With HISS, we obtain for W3Ta (space group R-3m) a density of states within about 0.4 eV of the Fermi level of 0.317 states/eV per atom. Calculations on SrTiIrIn (space group F-43m) with DFT-r2SCAN (remark: doubtful: the cell is unstable against strain in DFT) yield an elastic constant C11 of 146.7 GPa, an elastic constant C12 of 88.07 GPa and an elastic constant C44 of -17.26 GPa. With DFT (LDA), we obtain for TaRh2Al (space group I4/mmm) (remark: doubtful: it includes the strain energy of another functional's geometry) an energy of formation of -0.8 eV/atom. With PET-OMAD-S+D3(BJ) (machine-learned potential), we obtain for ordered W0.25Mo0.75Se2 (space group P-6m2) (remark: without LO-TO splitting) a top optical phonon of 358 cm-1. Calculations on ordered Mo0.5W0.5Ni4 (space group P4/m) with DFT-PBEsol yield a volume of 11 Å³/atom. With DFT-r2SCAN, we obtain for Mn2PtGe (space group P4/mmm) (-3.6% uniaxial strain along [100], other dimensions held) a density of states within about 0.2 eV of the Fermi level of 0.557 states/eV per atom, a mean Fermi velocity of 4.437 10⁵ m/s, a spin polarisation near the Fermi level of 9.26 %, a largest spin moment on one atom of 3.898 μB, an energy relative to the unstrained cell of 10.86 meV/atom and a uniaxial stress, positive in tension of -6.573 GPa. Calculations on SrPdIrGe2 (space group I-4m2) with HSEsol+SOC yield a density of states within about 0.2 eV of the Fermi level of 0.434 states/eV per atom. With PBEsol+D3, we obtain for SrBe2As2 (space group I4/mmm) a calculated band gap of 0.6 eV.